WC-type WN, ε_biax = -1% in the (10-10) plane; HSE06; DOS near E_F (about ±0.2 eV) 0.415 states/eV per atom; Fermi velocity averaged over the Fermi surface 8.602 10⁵ m/s; strain-induced change in total energy 5.649 meV/atom; direction-averaged in-plane stress σ_ip (positive for tension) -9.294 GPa